Formula  Case  Functional  Remark  ΔH_298 with respect to the isolated reactants [kJ/mol]
ligand-exchange intermediate for ReCl5(g) + AlI3(g) → ReCl4I(g) + AlClI2(g)  triplet, with both the old and the new bonds  r2SCAN-D4//ωB97X-D3(BJ)  not checked against measurements; strong spin-orbit coupling is left out  -89.9